Calculated properties

PET-MAD-S 1.6 (machine-learned potential) run on Nb₃Al₂ intermetallic (space group P4/mbm, no. 127), under 5 GPa finished: volume = 16.6 Å³/atom
DFT-PBEsol run on K₂Pd₂CoS₄ (potassium palladium cobalt sulfide) (space group Fmmm, no. 69), spins antiparallel between neighbouring (100) planes finished: volume = 22.1 Å³/atom